| formula | symmetry | functional | total magnetic moment per atom [μB/atom] |
|---|---|---|---|
| monoclinic FeCdOCl3 | No. 10 | r2SCAN+U | 0.00 |